First-principles data

hydroxylated monoclinic HfO2(-111), with 2.3 terminal OH and 2.3 bridging OH per nm², O atom (in Cl2OV; bonded to V, and to Hf of the surface) of the adsorbed product of the step O-H* + VOCl3 → O-VOCl2* + HCl, coverage 0.76 per nm² by r²SCAN on r²SCAN+rVV10 geometries (remark: the product may have lower forms) => Bader charge of O (ground state) -0.93 e, Bader charge of O (with the core hole, counting its charge) -0.62 e, adsorbate's gain of Bader electrons with the core hole (which overstates the charge transfer) 0.40
bare (0001)-oriented slab of hexagonal La2O3, surface O atom (bonded to 3 La, and to Si of the adsorbate; 0.5 Å above the adsorbate-free surface's top heavy atom) beside reacted SiHMe3 (split into C3H9Si (on O) and H (on La)), adsorbate coverage of 0.83 per nm² by r²SCAN on r²SCAN+rVV10 geometries (remark: other products may be lower) => Bader charge of O (ground state) -1.56 e
hydroxylated α-cristobalite SiO2(101) (single silanols, 4.9 OH/nm²), O atom (in H5O3Si2; bonded to O and Si; accepting an H bond from O) of the adsorbed product of the step O-SiH2(SiH3)* + O3 → O-SiH(SiH3)(OOOH)* (earlier: Si3H8 binds at O-H and loses SiH3 as SiH4), adsorbate coverage of 0.61 per nm² by r²SCAN on r²SCAN+rVV10 geometries (remark: the product may have lower forms) => Bader charge of O (ground state) -0.85 e